an O vacancy in a stack of monoclinic HfO2(010) between Pt(111) electrodes, 9.7 Å from the electrode's outer plane at interface 1, in the monoclinic HfO2, at a site bonded to 3 Hf, 9.4×10¹³ per cm² by r2SCAN meta-GGA (remark: one site in one model; includes a wider rearrangement of the stack; a lone defect's would differ; not checked against measurements) -> formation energy with EF at the electrode Fermi level, relative to O2 molecules 5.74 eV, scavenging energy for moving this site's O to an interstitial site inside the electrode (negative = favourable) 6.83 eV, energy to move O from this site to the nearer interface (negative if favorable) 3.21 eV
non-crystalline HfO2 carrying 6.7 OH per nm² of surface, surface Hf atom (bonded to 6 O, and to N of the adsorbate; 3.0 Å below the adsorbate-free surface's top heavy atom) beside reacted Sn(NMe2)4 (turned into C8H25N4Sn (with H from the slab, on Hf and O)), θ = 0.84 nm⁻² by r2SCAN+rVV10 (remark: one small patch, and a learned potential made the glass; other products may be lower) -> length of the shortest hafnium–oxygen bond 2.05 Å, maximum bond distance r_max(Hf–O) 2.22 Å, bond length between surface Hf and adsorbate N 2.44 Å
Ru(0001) surface with a 1/4 ML p(2×2) oxygen adlayer in hcp hollow sites, Cl atom (bonded to 3 Ru of the surface) of reacted BCl3 (split into BCl2 (on O and Ru) and Cl (on Ru)), θ = 0.99 nm⁻² by r2SCAN+rVV10 (remark: other products may be lower) -> d_min(Cl_ads–Ru_surf) 2.46 Å, largest Cl(adsorbate)–Ru(surface) bond distance 2.50 Å, perpendicular height above the outermost heavy atom of the adsorbate-free substrate 0.7 Å
the gas-phase dissociative electron attachment e⁻ + WClBr2 → WBr2 + Cl⁻ by PBE0-D3(BJ)//ωB97X-D3(BJ) (remark: not checked against measurements) -> thermochemical onset at 0 K 0.90 eV
one F atom replacing one O atom in a-InGaZnO4, O site, host distances d(O–Ga) = 1.86, 1.90 Å, d(O–Zn) = 2.06 Å, d(O–In) = 2.29 Å, EF = E_CBM, μ = ½E(F2) and ½E(O2) by HISS (remark: a learned potential made the glass; not checked against measurements; one site in one model) -> defect formation energy, q = +1 -0.05 eV
Si (silicon) in No. 227, Fe_Si at the 30° Shockley partial, Burgers vector 1/6⟨112⟩, line along ⟨110⟩, glide plane (111), core structure: glide set, with its core atoms paired along the line, one defect per 15.4 Å of line by r2SCAN meta-GGA (remark: not checked against measurements) -> (0/-1) transition level above the bulk valence band maximum for the defect at the dislocation core 0.37 eV, (+1/0) transition level above the bulk valence band maximum for the defect in bulk material 0.07 eV, (0/-1) transition level above the bulk valence band maximum for the defect in bulk material 0.34 eV
SiH2Br adsorbed on Si-terminated ZrSi2(021) (axes c < a < b) by RPBE//rev-vdW-DF2 (remark: the same calculation in rev-vdW-DF2 missed its lab check) -> E_f [SiH4(g)/HBr(g)/H2(g) reference] -1.26 eV
wurtzite AlN with Zn on 6.25% of the cation sites and compensating vacancies on 2.08% of the N sites, stress-free, one quasi-random Al45Zn3N47 cell, single domain by DFT (PBEsol) (remark: not checked against measurements) -> elastic stiffness constant C11 347 GPa, elastic stiffness constant C12 131 GPa, elastic stiffness constant C13 104 GPa, elastic stiffness constant C33 323 GPa, elastic stiffness constant C44 100 GPa